compound, space group, case, method, remark, result
the gas-phase dissociative electron attachment e⁻ + SeO2Br → SeOBr⁻ + O, -, -, PBE0-D3(BJ)//ωB97X-D3(BJ), not checked against measurements; a ground state's spin is unsure, minimum energy thermochemically required for the reaction at 0 K 0.27 eV
wurtzite CoO(0001) with 5.7 bridging OH per nm² (a model of cobalt's native oxide), -, "HfCl4 adsorbed, 1.40 nm² cell", transition-state theory on r2SCAN+rVV10, not checked against measurements; includes a rearrangement of the surface, "Arrhenius activation energy Ea,des for desorption of the intact molecule, T = 250 °C 2.93 eV; lg(A/s⁻¹) for desorption of the undissociated molecule, T = 250 °C 17.1; log10[k_des,mol (s⁻¹)] at 150 °C -17.9; log10[k_des,mol (s⁻¹)] at 250 °C -11.2; log10[k_des,mol (s⁻¹)] at 350 °C -6.6; log10[k_des,mol (s⁻¹)] at 450 °C -3.4"
(2×1)-O/W(110) with 1/2 ML of O at 3-fold sites, -, "tetrakis(dimethylamido)hafnium adsorbed, in-plane cell area 1.13 nm², pressure of the gas 10 Pa", transition-state theory on r2SCAN+rVV10, not checked against measurements; the adsorbed molecule has a nearly broken bond, "common logarithm of the fraction of sites occupied by the intact molecule at equilibrium at 250 °C, disregarding reactions 0.0"
amorphous In-Ga-Zn oxide (In:Ga:Zn = 4:2:3), -, "O atom (bonded to 1 In and 2 Ga at 1.86 to 2.15 Å), defect-free, quenched sample 2", HSE06 on r2SCAN geometries, such values missed their lab check; a learned potential made the glass, ¹⁷O quadrupole coupling constant (C_Q) 5.61 MHz
a-InGaZnO (In:Ga:Zn = 2:3:1), -, "O atom (bonded to 2 In and 2 Zn; 3.82 Å from the defect) at an O vacancy holding one H (charge +1; as H on metal; the missing O was bonded to 2 In, 1 Ga and 1 Zn; nearest metals Ga at 1.8 Å, In at 2.1 Å, Zn at 2.5 Å, In at 2.5 Å and In at 3.6 Å)", r2SCAN, such values missed their lab check; a learned potential made the glass, ¹⁷O quadrupole coupling constant (C_Q) -1.49 MHz; quadrupolar asymmetry parameter ηQ 0.28
"wurtzite AlN doped with B (25% of all cation sites), with the dopants filling adjacent c-planes in sequence", -, "stress-free Al36B12N48 supercell, coherent polarization reversal via the layered hexagonal structure", r2SCAN+rVV10, -, Ps = ΔP/2 along the c axis 147.9 μC/cm2; mean distance moved by the anions relative to the cations 1.216 Å; anion effective charge Z_eff averaged over its displacement -2.97 e
gas-phase DI process e⁻ + PtCl2(CO)2 → 2e⁻ + PtCl2(CO)⁺ + CO, -, -, r2SCAN-D4//ωB97X-D3(BJ), not checked against measurements, minimum energy thermochemically required for the reaction at 0 K 11.55 eV
elementary step C2H2* → CHC* + H* on O-covered Mo(110) with 10.7 preadsorbed O atoms per nm², -, 1.12 nm² of surface per periodic cell, harmonic transition-state theory on optB88-vdW//rev-vdW-DF2, "the same calculation in rev-vdW-DF2 missed its lab check on clean surfaces' barriers; the layer has a lower arrangement that the search missed; the layer rearranges into a higher form than its reference, and a lower one may exist", log10 k_fwd (s⁻¹) at 200 °C -2.2; log10 k_fwd (s⁻¹) at 300 °C 0.5; log10 k_fwd (s⁻¹) at 400 °C 2.4
β-Si3N4, P63/m, "Zr on Si's site, neutral", PBEsol, its small supercell probably lowers the symmetry, radial distance R of the 3 nearest N atoms from Zr 1.99 Å; Zr–N bond-stretching force constant (3 nearest N neighbours) 17.7 eV/Å²; Zr–N distance (4th nearest N atom) 2.02 Å; bond-stretching force constant k between Zr and its 4th closest N atom 15.4 eV/Å²
RuSb, Pnma, -, RPBE, not checked against measurements, AFS (sum of spin-up and spin-down) 24.8 Å⁻²; vF (Fermi-surface average) 3.11 ×10⁵ m/s; N(EF) 1.26 states/(eV atom)
"In,Ta-codoped polar orthorhombic Hf0.5Zr0.5O2 (Pca2₁) with 6.25% In and 6.25% Ta on the cation sites", -, "stress-free, Hf14Zr14In2Ta2O64 SQS supercell, one configuration", LDA, not checked against measurements, calculated VBM–CBM gap (counting any defect levels) 3.7 eV
hexagonal GaN, -, "Ga on the N site, spin state with total moment 3 μB for defect charge +1 and 2 μB for defect charge 0", HSE06 + one-dimensional multiphonon theory, "from an extrapolated curve; other routes probably dominate; such values missed their lab check badly, and real capture can be far faster", "direct MPE electron capture cross section at room temperature (initial charge +1) 2.2e-17 cm²; direct MPE electron capture cross section at 150 K (initial charge +1) 2.5e-17 cm²; direct MPE electron capture cross section at 450 K (initial charge +1) 2.4e-17 cm²; electron capture coefficient Cn at room temperature by direct multiphonon capture, initial charge state +1 5.8e-10 cm³/s; Ea of the electron capture cross section around 300 K, defect initially in charge state +1 0.00 eV"